{"formula": "the gas-phase reaction [BMe2(NEt2)]2 → 2 BMe2(NEt2)", "xc": "ωB97M(2)//PBE0-D3(BJ)", "remark": "not checked against measurements", "heat of dissociation at 298 K [kJ/mol]": 22.1}
{"formula": "gas-phase reaction [ZnH(SMe)]2 → 2 ZnH(SMe)", "xc": "ωB97M(2)//PBE0-D3(BJ)", "remark": "not checked against measurements", "heat of dissociation at 298 K [kJ/mol]": 116.1}
{"formula": "the gas-phase reaction [RhCl(CO)2]2 → 2 RhCl(CO)2", "xc": "PBE0-D3(BJ)", "remark": "not checked against measurements", "heat of dissociation at 298 K [kJ/mol]": 234.1, "entropy of reaction at 298 K and 1 bar [J/(mol K)]": 206}
{"formula": "gas-phase reaction [Mg(CF3)2]2 → 2 Mg(CF3)2", "xc": "r²SCAN-D4//PBE0-D3(BJ)", "remark": "not checked against measurements; a species has a lower, rearranged form", "heat of dissociation at 298 K [kJ/mol]": 204.1}
{"formula": "gas-phase reaction [Mg(SiH3)2]2 → 2 Mg(SiH3)2", "xc": "CCSD(T)//PBE0-D3(BJ)", "remark": "not checked against measurements", "heat of dissociation at 298 K [kJ/mol]": 92.3}
{"formula": "the gas-phase reaction [BMe2Br]2 → 2 BMe2Br", "xc": "r²SCAN-D4//PBE0-D3(BJ)", "remark": "not checked against measurements; the dimer is a loose pair", "heat of dissociation at 298 K [kJ/mol]": 12.6}
{"formula": "gas-phase reaction [AlH3]2 → 2 AlH3", "xc": "PBE0-D3(BJ)", "remark": "not checked against measurements", "heat of dissociation at 298 K [kJ/mol]": 155.5, "entropy of reaction at 298 K and 1 bar [J/(mol K)]": 139}
{"formula": "gas-phase reaction [SiF2]2 → 2 SiF2", "xc": "PBE0-D3(BJ)", "remark": "not checked against measurements", "heat of dissociation at 298 K [kJ/mol]": 33.7, "entropy of reaction at 298 K and 1 bar [J/(mol K)]": 148}
{"formula": "the gas-phase reaction [CuEt]2 → 2 CuEt", "xc": "r²SCAN-D4//PBE0-D3(BJ)", "remark": "not checked against measurements; the dimer is a loose pair", "heat of dissociation at 298 K [kJ/mol]": 133.1}
{"formula": "gas-phase reaction Mo2O2F8 → 2 MoOF4", "xc": "optB88-vdW//PBE0-D3(BJ)", "remark": "not checked against measurements", "298 K dissociation enthalpy [kJ/mol]": 45.3}
{"formula": "gas-phase reaction [InMe2(NEt2)]2 → 2 InMe2(NEt2)", "xc": "ωB97M-V//PBE0-D3(BJ)", "remark": "not checked against measurements", "heat of dissociation at 298 K [kJ/mol]": 214.1, "ΔG_r at 298 K and 1 bar [kJ/mol]": 144, "ΔG_r at 500 K and 1 bar [kJ/mol]": 101, "ΔG_r at 700 K and 1 bar [kJ/mol]": 60}
{"formula": "the gas-phase reaction [Zn(SMe)2]2 → 2 Zn(SMe)2", "xc": "ωB97M(2)//PBE0-D3(BJ)", "remark": "not checked against measurements", "heat of dissociation at 298 K [kJ/mol]": 136.7}
{"formula": "gas-phase reaction [Ag(Me-amd)]2 → 2 Ag(Me-amd)", "case": "Me-amd: N,N'-dimethylacetamidinato", "xc": "CCSD(T)//PBE0-D3(BJ)", "remark": "not checked against measurements", "heat of dissociation at 298 K [kJ/mol]": 319.2}
{"formula": "gas-phase reaction [ZrCl4]2 → 2 ZrCl4", "xc": "ωB97M-V//PBE0-D3(BJ)", "remark": "not checked against measurements", "heat of dissociation at 298 K [kJ/mol]": 42.4, "ΔG_r at 298 K and 1 bar [kJ/mol]": -3, "ΔG_r at 500 K and 1 bar [kJ/mol]": -36, "ΔG_r at 700 K and 1 bar [kJ/mol]": -69}
{"formula": "gas-phase reaction [WEt5]2 → 2 WEt5", "xc": "ωB97M-V//PBE0-D3(BJ)", "remark": "not checked against measurements; spin-contaminated; a ground state's spin is unsure; the dimer is a loose pair", "heat of dissociation at 298 K [kJ/mol]": 26.9, "ΔG_r at 298 K and 1 bar [kJ/mol]": -47, "ΔG_r at 500 K and 1 bar [kJ/mol]": -99, "ΔG_r at 700 K and 1 bar [kJ/mol]": -149}
{"formula": "gas-phase reaction [Mg(NHMe)2]2 → 2 Mg(NHMe)2", "xc": "ωB97M-V//PBE0-D3(BJ)", "remark": "not checked against measurements", "heat of dissociation at 298 K [kJ/mol]": 251.6, "ΔG_r at 298 K and 1 bar [kJ/mol]": 194, "ΔG_r at 500 K and 1 bar [kJ/mol]": 153, "ΔG_r at 700 K and 1 bar [kJ/mol]": 113}